Simulation summary

Compound & Space group & Theory & Lowest optical phonon at the zone centre (negative if imaginary) [cm⁻¹] & Mean electronic relative permittivity & Long-wavelength refractive index (mean over directions) & Birefringence (extraordinary less ordinary index) \\
\hline
cubic BaSiF6 & Fm-3m, No. 225 & PBEsol & -28.80 & 1.822 & 1.350 & 0.000 \\